DFT results

According to r2SCAN+U+rVV10, Co3MnO8 (R-3m) (at 600 K) has a phonon frequency below which 50% of the heat is carried for a grain size of 100 nm of 163 cm⁻¹ and a phonon frequency below which 90% of the heat is carried for a grain size of 100 nm of 333 cm⁻¹. According to r2SCAN and r2SCAN+rVV10, ordered AlSb$_{0.5}$P$_{0.5}$ (No. 122) has a largest ω$_{LO}$ among the polar modes of 452 cm⁻¹. According to HSE06+SOC, AgHgSbSe$_2$ (No. 11) has an electrical conductivity per relaxation time σ/τ of the undoped material at 300 K of 0.0036 ×10¹⁸ per Ω m s, an electrical conductivity per relaxation time σ/τ of the undoped material at 600 K of 0.32 ×10¹⁸ per Ω m s and an electrical conductivity per relaxation time σ/τ of the undoped material at 900 K of 1.8 ×10¹⁸ per Ω m s. According to r2SCAN+rVV10 and r2SCAN, BiSb$_3$Te$_6$ (No. 8) has a largest squared electromechanical coupling factor for thickness-shear vibration of 0.2 %, a maximum effective transverse piezoelectric coefficient e$_{31}$,f of 0.27 C m⁻² and a maximum piezoelectric energy-harvesting figure of merit (FOM) of 0.1 GPa.